DFT results

LDA gives a (010)-oriented PbSO3 surface [P2_1/m] (10.8 Å film) (remark: doubtful: it includes the strain energy of another functional's geometry) a specific surface energy of 0.65 J/m2.
SevenNet-l3i5+D3(BJ) (machine-learned potential) gives the Hg_Al defect in indium aluminum nitride In2AlN3 [P3m1] (1 in 4) a ΔE_sub of 4.79 eV.
PBEsol predicts that the V_P× defect in AlB2N2P [Imm2] (30-atom cell, from the pure elements) has an E_f of -0.93 eV.
PBEsol predicts that the (010) surface of MgZnO2 [Pmc21] (16.8 Å film) has a specific surface energy of 1.31 J/m2.
PBEsol gives ordered Ba0.25Sr0.75FI [I4mm] (remark: doubtful: it includes the strain energy of another functional's geometry) an E_mix (ref. BaFI and SrFI, both P4/nmm) of 11.98 meV/atom.
PBEsol gives ordered Sn0.5Ge0.5 [P4/nmm] an average DOS within approximately ±0.4 eV of the Fermi level of 0.501 states/eV per atom.
PBE gives the V_Ga× defect in monoclinic GaAlO3 (30-atom cell) an average outward displacement of the defect's nearest neighbors of 0.207 Å and a maximum host-atom displacement of 0.386 Å.
MACE-MPA-0+D3(BJ) (machine-learned potential) gives the Sc_Mo defect in molybdenite (MoS2) [P6_3/mmc] (1 in 8) a ΔE_sub of -0.24 eV.